DFT results

Task: estimate the r2SCAN ΔSCF on r2SCAN+rVV10 geometries result for a surface Hf atom (bonded to 6 O, and to F of the adsorbate; 0.9 Å below the adsorbate-free surface's top heavy atom; one of 2 alike) beside intact adsorbed octafluorocyclobutane on bare monoclinic HfO2(-111) (coverage 0.76 per nm²) (remark: its lab check passed, but had no case like this; its calibration, in a metal, may not carry over; less sure for a transition metal in a compound).
Answer: hafnium 4f7/2 ionisation energy referred to the adsorbate-free surface's vacuum level after calibration against a single measured line 21.53 eV

Task: estimate the PBEsol ΔSCF on r2SCAN+rVV10 geometries result for a Hf atom (in C6H19HfN4; bonded to 3 N, and to 2 O of the surface) of the adsorbed product of the step O-Hf(NEtMe)3* + N2H4 → O-Hf(NEtMe)2(NHNH2)* + HNEtMe (earlier: Hf(NEtMe)4 binds at O-H and loses NEtMe as HNEtMe) on (101) face of alpha-cristobalite SiO2 carrying 4.9 hydroxyls per square nanometre as single silanols (areal coverage of 0.61 per square nanometer) (remark: its lab check passed, but had no case like this; its calibration, in a metal, may not carry over; the product may have lower forms; less sure for a transition metal in a compound).
Answer: hafnium 4f7/2 ionisation energy referred to the adsorbate-free surface's vacuum level after calibration against a single measured line 20.83 eV